Q: What does HSE06 give for OsSi4As4 (P1)?
A: The calculated band gap is 2.00 eV.

Task: estimate the r²SCAN result for Li2AlRhS4 (P21/m).
Answer: calculated band gap 0.39 eV

Task: estimate the r²SCAN result for ZrGeF6 (R-3).
Answer: calculated band gap 4.77 eV

Q: What does HSE06 give for ordered Mg0.5Zn0.5CuAs (P4mm)?
A: The calculated band gap is 0.00 eV.

Task: estimate the PBE+U result for LiMnFe4O8 (C2/m).
Answer: calculated band gap 1.15 eV

Q: What does r²SCAN give for Ti4CrMn6Fe (P-3m1)?
A: The calculated band gap is 0.00 eV.

Task: estimate the HSE06 result for PbSnMo2S6 (Pc).
Answer: calculated band gap 0.59 eV

Task: estimate the HSE06 result for CdI2-type vanadium diiodide.
Answer: calculated band gap 3.76 eV